## t-ZrO2, C interstitial
r²SCAN results
C–O nearest-neighbour bond length for charge 0: 1.43 Å

## alpha-quartz SiO2, C incorporated on the O sublattice
r²SCAN results
remark: this charge state isn't settled
C–O nearest-neighbour bond length for charge +4: 1.13 Å
off-center distance of the C dopant, charge state +4: 0.92 Å
C–O nearest-neighbour bond length for charge +2: 1.27 Å
off-center distance of the C dopant, charge state +2: 0.63 Å
C–Si nearest-neighbour bond length for charge -1: 1.75 Å
off-center distance of the C dopant, charge state -1: 0.36 Å

## WO3 (P2_1/c), C incorporated on the O sublattice, 4e Wyckoff site, 2 W neighbours, mean distance 1.97 Å
r²SCAN results
C–O nearest-neighbour bond length for charge +6: 1.28 Å
off-center distance of the C dopant, charge state +6: 2.54 Å
C–O nearest-neighbour bond length for charge +5: 1.28 Å
off-center distance of the C dopant, charge state +5: 2.55 Å

## B-Ta2O5, C incorporated on the O sublattice, 8f position, CN = 2 (Ta), average neighbour distance 1.92 Å
DD-RSH-CAM results
remark: this charge state isn't settled
C–O nearest-neighbour bond length for charge +6: 1.25 Å
off-center distance of the C dopant, charge state +6: 1.60 Å
C–O nearest-neighbour bond length for charge +4: 1.26 Å
off-center distance of the C dopant, charge state +4: 1.63 Å
C–O nearest-neighbour bond length for charge +2: 1.26 Å
off-center distance of the C dopant, charge state +2: 0.88 Å

## hafnon (HfSiO4), C interstitial
DD-RSH-CAM results
C–O nearest-neighbour bond length for charge +4: 1.23 Å
C–O nearest-neighbour bond length for charge +2: 1.28 Å
C–O nearest-neighbour bond length for charge 0: 1.24 Å
C–O nearest-neighbour bond length for charge -1: 1.38 Å
C–O nearest-neighbour bond length for charge -2: 1.48 Å

## rutile SnO2 (P4_2/mnm), C incorporated on the Sn sublattice
r²SCAN results
C–O nearest-neighbour bond length for charge +1: 1.30 Å
off-center distance of the C dopant, charge state +1: 1.20 Å
C–O nearest-neighbour bond length for charge 0: 1.30 Å
off-center distance of the C dopant, charge state 0: 1.20 Å

## B-Nb2O5, C incorporated on the O sublattice, 8f position, CN = 2 (Nb), average neighbour distance 1.94 Å
HSE06 results
remark: this charge state isn't settled
C–O nearest-neighbour bond length for charge +6: 1.26 Å
off-center distance of the C dopant, charge state +6: 1.92 Å
C–O nearest-neighbour bond length for charge +4: 1.26 Å
off-center distance of the C dopant, charge state +4: 1.65 Å
C–O nearest-neighbour bond length for charge +1: 1.27 Å
off-center distance of the C dopant, charge state +1: 0.93 Å

## anatase TiO2 (I41/amd), C on Ti's site
DD-RSH-CAM results
remark: this charge state isn't settled
C–O nearest-neighbour bond length for charge +4: 1.26 Å
off-center distance of the C dopant, charge state +4: 1.21 Å
C–O nearest-neighbour bond length for charge +3: 1.25 Å
off-center distance of the C dopant, charge state +3: 1.19 Å
C–O nearest-neighbour bond length for charge 0: 1.26 Å
off-center distance of the C dopant, charge state 0: 1.19 Å

## HfO2 (P42/nmc), C on Hf's site
HSE06 results
remark: this charge state isn't settled
C–O nearest-neighbour bond length for charge -2: 1.34 Å
off-center distance of the C dopant, charge state -2: 0.68 Å
C–O nearest-neighbour bond length for charge -3: 1.44 Å
off-center distance of the C dopant, charge state -3: 0.73 Å

## c-In2O3, C incorporated on the O sublattice
HSE06 results
C–O nearest-neighbour bond length for charge +4: 1.30 Å
off-center distance of the C dopant, charge state +4: 2.05 Å
C–O nearest-neighbour bond length for charge +3: 1.37 Å
off-center distance of the C dopant, charge state +3: 1.49 Å
C–O nearest-neighbour bond length for charge +2: 1.32 Å
off-center distance of the C dopant, charge state +2: 0.96 Å

## ZnO, C incorporated on the O sublattice
DD-RSH-CAM results
C–O nearest-neighbour bond length for charge +4: 1.13 Å
off-center distance of the C dopant, charge state +4: 1.96 Å
C–O nearest-neighbour bond length for charge +3: 1.19 Å
off-center distance of the C dopant, charge state +3: 1.42 Å
C–O nearest-neighbour bond length for charge +2: 1.30 Å
off-center distance of the C dopant, charge state +2: 1.32 Å

## rhombohedral TiBaO3, C incorporated on the Ti sublattice
DD-RSH-CAM results
C–O nearest-neighbour bond length for charge -2: 1.33 Å
off-center distance of the C dopant, charge state -2: 0.63 Å

## HfZrO4 (P21), C on Zr's site, an ordered alloy
DD-RSH-CAM results
C–O nearest-neighbour bond length for charge +1: 1.26 Å
off-center distance of the C dopant, charge state +1: 1.29 Å
C–O nearest-neighbour bond length for charge 0: 1.26 Å
off-center distance of the C dopant, charge state 0: 1.30 Å
C–O nearest-neighbour bond length for charge -2: 1.29 Å
off-center distance of the C dopant, charge state -2: 1.65 Å

## cubic Y2O3 (Ia-3), C incorporated on the Y sublattice, 24d site, 6-fold O coordination, mean distance 2.28 Å
DD-RSH-CAM results
C–O nearest-neighbour bond length for charge +1: 1.26 Å
off-center distance of the C dopant, charge state +1: 1.27 Å
C–O nearest-neighbour bond length for charge -1: 1.29 Å
off-center distance of the C dopant, charge state -1: 1.79 Å
C–O nearest-neighbour bond length for charge -2: 1.38 Å
off-center distance of the C dopant, charge state -2: 1.97 Å

## cuprite Cu2O, C incorporated on the O sublattice
r²SCAN results
C–O nearest-neighbour bond length for charge +2: 1.28 Å
off-center distance of the C dopant, charge state +2: 0.66 Å
C–O nearest-neighbour bond length for charge +1: 1.30 Å
off-center distance of the C dopant, charge state +1: 0.60 Å
C–Cu nearest-neighbour bond length for charge -1: 1.81 Å
off-center distance of the C dopant, charge state -1: 0.33 Å

## C-type Sc2O3, C interstitial
DD-RSH-CAM results
C–O nearest-neighbour bond length for charge +4: 1.25 Å
C–O nearest-neighbour bond length for charge +2: 1.28 Å
C–O nearest-neighbour bond length for charge +1: 1.39 Å
C–O nearest-neighbour bond length for charge 0: 1.46 Å